{"formula": "AgMgGaSe3 (silver magnesium gallium selenide)", "sg": "No. 8", "xc": "HSE06 with spin-orbit coupling where it matters, over all directions", "mean electron mass [m_e]": 0.17}